Computed values

amorphous SiO2 surface with 4.1 OH groups per nm², band of the C-C stretch of CH bonded to two C and Hf (the lower in wavenumber of 2 such; one mode per cell) at the reacting site after the step O-H* + O-Hf(C5H5)(NMe2)2* → (O)2Hf(C5H5)(NMe2)* + HNMe2 (earlier: HfCp(NMe2)3 binds at O-H and loses NMe2 as HNMe2), cell area 1.5 nm² by DFT (PBEsol) (remark: one small patch, and a learned potential made the glass; the product may have lower forms) -> mean bond distance of the stretching bonds 1.420 Å